Calculated properties

HSEsol predicts that BaYAgSe3 (space group Cmcm) has a calculated band gap of 1.95 eV.

r2SCAN+rVV10 gives LiMg2InTe4 (space group I-42m) a calculated band gap of 2.25 eV.

r2SCAN meta-GGA gives Mg3Cu4Al2 (space group C2/m) a calculated band gap of 0.00 eV.

HSE06 hybrid DFT gives Ag3HgBr3 (space group C2/m) a calculated band gap of 1.51 eV.